Computed values

Crystal & Case & Theory & Remark & Quadrupole coupling C_Q of ⁶⁷Zn [MHz] \\
\hline
InGaZnO4 in the amorphous state & Zn atom (bonded to 4 O; to 5 O without the defect; 2.38 Å from the defect) at an O vacancy (charge 0; the missing O was bonded to 1 In, 1 Ga and 2 Zn; nearest metals In at 1.7 Å, Ga at 1.7 Å, Zn at 2.4 Å, Zn at 2.8 Å and In at 3.6 Å) & LAK on r2SCAN geometries & such values missed their lab check; a learned potential made the glass & 25.4 \\